Computed values

HSE06 hybrid DFT predicts that silver thioaluminate [P3m1] (+1.5% shear deformation between [1-100] and [0001]) has an avg. NN distance rNN of 2.409 Å, a shortest S–X distance (X in the first shell) of 2.372 Å and a longest S–X distance (X = first-shell neighbor) of 2.716 Å.